DFT results

formula & symmetry & experiment & theory & modulus of rigidity (G) [GPa] & E-modulus [GPa] \\
\hline
Na2Si2O5 & Pbcm & Na2Si2O5 (amorphous): shear modulus 22.9 GPa, Young's modulus 60.3 GPa & r²SCAN & 28 & 72 \\
SrEr2Te4 & Pnma & - & r²SCAN+rVV10 & 23 & 59 \\
MgAlSbSe & Pca21 & - & r²SCAN+rVV10 & 22 & 59 \\
CsCl-type RuGa & - & - & r²SCAN & 104 & 270 \\
Fe$_{11}$Ti(PO$_4$)$_8$ & P$\bar{1}$, triclinic & - & r²SCAN+U & 43 & 112 \\
La$_6$Th$_2$Ru$_{13}$Os$_3$ & R$\bar{3}$m, rhombohedral & - & r²SCAN & 25 & 72 \\
Ba$_8$GeMo$_7$O$_{32}$ & P2, monoclinic & - & r²SCAN+U & 25 & 66 \\
K$_2$CuP & Cmcm, orthorhombic & - & r²SCAN+rVV10 & 13 & 34 \\
Sr2FeCrO5 & Pmc21 & - & r²SCAN+U & 70 & 178 \\
L10 PtCd & - & - & r²SCAN & 54 & 145 \\
La$_2$Te$_3$O$_{12}$ & P$\bar{3}$m1, trigonal & - & r²SCAN & 59 & 149 \\
Ni2ZnGa & Fm-3m & - & r²SCAN & 42 & 116 \\
orthorhombic BiSbSe3 & Pnma & - & r²SCAN+D4 & 14 & 36 \\
Ni$_7$PtGa$_{16}$S$_{32}$ & Cm, monoclinic & - & r²SCAN+rVV10 & 26 & 65 \\
UReB4 & P-6m2 & - & r²SCAN & 153 & 376 \\
CdScHf$_2$N$_2$ & P6$_3$/mmc, hexagonal & - & r²SCAN & 104 & 255 \\
Sc$_3$Ti$_{13}$C$_{14}$ & Pm$\bar{3}$m, cubic & - & r²SCAN & 153 & 372 \\
KBa$_2$Ta$_2$VO$_9$ & P$\bar{3}$m1, trigonal & - & r²SCAN & 90 & 230 \\
YPdSb & Pnma, orthorhombic & - & r²SCAN+rVV10 & 41 & 110 \\
ReN$_2$H & Pmn2$_1$, orthorhombic & - & r²SCAN+rVV10 & 67 & 178 \\
CsNa$_2$P$_{11}$ & P2$_1$, monoclinic & - & r²SCAN & 7 & 19 \\
MnPt2Zn2Al2 & R-3m & - & r²SCAN & 52 & 139 \\
Ni$_2$PtSi$_6$ & C2/c, monoclinic & - & r²SCAN & 45 & 124 \\
FeAl$_{10}$Mo$_9$O$_{30}$ & P1, triclinic & - & r²SCAN+U & 63 & 163 \\